Simulation summary

compound	system	functional	remark	areal density of Ta-O bonds from electrode to oxide [per nm²]	mean length of Ta-O bonds from electrode to oxide [Å]
a stack of amorphous Al2O3 between TaN(001) electrodes with 4.8 more O per nm²	interface 2	r²SCAN	one small model of the interface	10.3	1.95